With SCAN+rVV10, we obtain for a freestanding sheet of MgSb₂F₈ (space group No. 12) (1-layer slab) a VBM depth below vacuum of 7.2 eV.
Calculations on the (110) face of rubidium fluosilicate (space group No. 225) (t_film = 11.9 Å) with HSE06@PBE yield a VBM depth below vacuum of 9.9 eV.
Calculations on the (100) face of Ca₂CrN₃ (calcium chromium nitride) (space group No. 2) (t_film = 14.1 Å) with TASK yield a VBM depth below vacuum of 1.9 eV.
With HSE12s, we obtain for a neutral Te monovacancy (V_Te) in a sheet of ordered MoSe₁.₅Te₀.₅ (supercell size: 36 atoms) (remark: doubtful) a VBM depth below vacuum of 5.9 eV.